1. SrGe2O5 (Cmce): r²SCAN electron DOS effective mass 0.32 mₑ, effective density of states for electrons at T = 300 K 4.5e+18 per cm³, energy of the next conduction band above the lowest one 0.73 eV, m_h* 2.2 mₑ, m_h* (DOS) 3.8 mₑ, 300 K effective density of valence-band states N_V 1.8e+20 per cm³
2. Rb3Mn2Br4Cl3 (Immm): r2SCAN+U+rVV10 electron DOS effective mass 0.74 mₑ, effective density of states for electrons at T = 300 K 1.6e+19 per cm³, separation between the lowest conduction band and the next one of the same spin 0.00 eV, m_h* 3.9 mₑ, m_h* (DOS) 5.4 mₑ, 300 K effective density of valence-band states N_V 3.2e+20 per cm³
3. LaY3V4O16 (C222): r²SCAN electron DOS effective mass 1.2 mₑ, effective density of states for electrons at T = 300 K 3.5e+19 per cm³, energy of the next conduction band above the lowest one 0.33 eV, m_h* 4.7 mₑ, m_h* (DOS) 6.6 mₑ, 300 K effective density of valence-band states N_V 4.2e+20 per cm³
4. Ba2CoF6 (P-1): r2SCAN+U electron DOS effective mass 36 mₑ, effective density of states for electrons at T = 300 K 5.4e+21 per cm³, separation between the lowest conduction band and the next one of the same spin 0.95 eV, separation between E_c↑ and E_c↓ 0.00 eV, m_h* (DOS) 19 mₑ, 300 K effective density of valence-band states N_V 2.2e+21 per cm³
5. Sr2P2TeO9 (P-1): r²SCAN electron DOS effective mass 2.5 mₑ, effective density of states for electrons at T = 300 K 1e+20 per cm³, energy of the next conduction band above the lowest one 1.14 eV, m_h* 5.3 mₑ, m_h* (DOS) 5.6 mₑ, 300 K effective density of valence-band states N_V 3.3e+20 per cm³
6. Cr(Se2O5)(SeO4) (Cc): r²SCAN electron DOS effective mass 1.5 mₑ, effective density of states for electrons at T = 300 K 4.4e+19 per cm³, separation between the lowest conduction band and the next one of the same spin 0.43 eV, separation between E_c↑ and E_c↓ 1.58 eV, m_h* 6.8 mₑ, m_h* (DOS) 5.3 mₑ
7. CsKGeTeS2 (C2/m): r2SCAN+rVV10 electron DOS effective mass 1.1 mₑ, effective density of states for electrons at T = 300 K 2.9e+19 per cm³, energy of the next conduction band above the lowest one 0.57 eV, m_h* 1.5 mₑ, m_h* (DOS) 1.4 mₑ, 300 K effective density of valence-band states N_V 4.4e+19 per cm³
8. Li2Sr2Nb4O13 (I4/mmm): r²SCAN electron DOS effective mass 1.2 mₑ, effective density of states for electrons at T = 300 K 3.1e+19 per cm³, energy of the next conduction band above the lowest one 0.00 eV, m_h* 3.6 mₑ, m_h* (DOS) 5.7 mₑ, 300 K effective density of valence-band states N_V 3.4e+20 per cm³
9. RbPaO2S (P4mm): r²SCAN electron DOS effective mass 10 mₑ, effective density of states for electrons at T = 300 K 8.2e+20 per cm³, energy of the next conduction band above the lowest one 0.01 eV, m_h* 1.2 mₑ, m_h* (DOS) 2.8 mₑ, 300 K effective density of valence-band states N_V 1.2e+20 per cm³
10. K3ErSi3O8(OH)2 (Pnma): r²SCAN electron DOS effective mass 0.48 mₑ, effective density of states for electrons at T = 300 K 8.5e+18 per cm³, energy of the next conduction band above the lowest one 0.80 eV, m_h* 12 mₑ, m_h* (DOS) 14 mₑ, 300 K effective density of valence-band states N_V 1.3e+21 per cm³
11. C8H9NO5S (P-1): r2SCAN+rVV10 electron DOS effective mass 2.5 mₑ, effective density of states for electrons at T = 300 K 1e+20 per cm³, energy of the next conduction band above the lowest one 0.44 eV, m_h* 4.2 mₑ, m_h* (DOS) 5.6 mₑ, 300 K effective density of valence-band states N_V 3.3e+20 per cm³
12. CuHg2GaS4 (I-4): r²SCAN electron DOS effective mass 0.049 mₑ, effective density of states for electrons at T = 300 K 2.7e+17 per cm³, energy of the next conduction band above the lowest one 2.08 eV, m_h* 0.95 mₑ, m_h* (DOS) 2.0 mₑ, 300 K effective density of valence-band states N_V 6.9e+19 per cm³
13. Ag4IBrCl2 (I-4): r2SCAN+rVV10 electron DOS effective mass 0.26 mₑ, effective density of states for electrons at T = 300 K 3.3e+18 per cm³, energy of the next conduction band above the lowest one 2.93 eV, m_h* 1.4 mₑ, m_h* (DOS) 2.4 mₑ, 300 K effective density of valence-band states N_V 9.2e+19 per cm³
14. Ac2BrF5 (Immm): r²SCAN electron DOS effective mass 0.45 mₑ, effective density of states for electrons at T = 300 K 7.5e+18 per cm³, energy of the next conduction band above the lowest one 1.31 eV, m_h* 7.7 mₑ, m_h* (DOS) 11 mₑ, 300 K effective density of valence-band states N_V 9.1e+20 per cm³
15. MoSe6ICl6 (P-1): r2SCAN+U+rVV10 electron DOS effective mass 3.8 mₑ, effective density of states for electrons at T = 300 K 1.9e+20 per cm³, separation between the lowest conduction band and the next one of the same spin 0.03 eV, separation between E_c↑ and E_c↓ 0.93 eV, m_h* 1.9 mₑ, m_h* (DOS) 2.2 mₑ
16. CsRh2F7 (C2/c): r²SCAN electron DOS effective mass 6.6 mₑ, effective density of states for electrons at T = 300 K 4.3e+20 per cm³, energy of the next conduction band above the lowest one 0.19 eV, m_h* 14 mₑ, m_h* (DOS) 14 mₑ, 300 K effective density of valence-band states N_V 1.3e+21 per cm³
17. Ce(SO4)2·4H2O (Fddd): r2SCAN+rVV10 electron DOS effective mass 38 mₑ, effective density of states for electrons at T = 300 K 6e+21 per cm³, energy of the next conduction band above the lowest one 0.00 eV, m_h* 11 mₑ, in-plane hole mass 16 mₑ, m_h* (DOS) 16 mₑ
18. Cu3NbSeS3 (R3m): r²SCAN electron DOS effective mass 2.7 mₑ, effective density of states for electrons at T = 300 K 1.1e+20 per cm³, energy of the next conduction band above the lowest one 0.50 eV, m_h* 0.96 mₑ, m_h* (DOS) 1.7 mₑ, 300 K effective density of valence-band states N_V 5.3e+19 per cm³
19. C14H17ClN2OS2 (P-1): r2SCAN+rVV10 electron DOS effective mass 11 mₑ, effective density of states for electrons at T = 300 K 9.6e+20 per cm³, energy of the next conduction band above the lowest one 0.00 eV, m_h* 14 mₑ, m_h* (DOS) 9.1 mₑ, 300 K effective density of valence-band states N_V 6.8e+20 per cm³
20. TlNpSbO6 (Imma): r²SCAN electron DOS effective mass 1.0 mₑ, effective density of states for electrons at T = 300 K 2.6e+19 per cm³, separation between the lowest conduction band and the next one of the same spin 0.27 eV, m_h* (DOS) 30 mₑ, 300 K effective density of valence-band states N_V 4.2e+21 per cm³, separation of the two highest valence bands in the VBM spin channel 0.27 eV
21. AlTa4Te6Se2 (Imm2): r2SCAN+rVV10 electron DOS effective mass 1.1 mₑ, effective density of states for electrons at T = 300 K 2.8e+19 per cm³, separation between the lowest conduction band and the next one of the same spin 0.25 eV, separation between E_c↑ and E_c↓ 0.02 eV, m_h* 3.5 mₑ, m_h* (DOS) 3.3 mₑ
22. Pb2PdCl6 (P21/c): r2SCAN+rVV10 electron DOS effective mass 9.5 mₑ, effective density of states for electrons at T = 300 K 7.3e+20 per cm³, energy of the next conduction band above the lowest one 0.00 eV, m_h* 4.7 mₑ, m_h* (DOS) 7.1 mₑ, 300 K effective density of valence-band states N_V 4.8e+20 per cm³
23. FeF3 (R-3): r2SCAN+U+rVV10 electron DOS effective mass 33 mₑ, effective density of states for electrons at T = 300 K 4.8e+21 per cm³, separation between the lowest conduction band and the next one of the same spin 0.01 eV, m_h* 17 mₑ, m_h* (DOS) 17 mₑ, 300 K effective density of valence-band states N_V 1.7e+21 per cm³
24. U3O8 (Ama2): r2SCAN+U electron DOS effective mass 31 mₑ, effective density of states for electrons at T = 300 K 4.3e+21 per cm³, separation between the lowest conduction band and the next one of the same spin 0.00 eV, separation between E_c↑ and E_c↓ 0.02 eV, m_h* (DOS) 22 mₑ, 300 K effective density of valence-band states N_V 2.6e+21 per cm³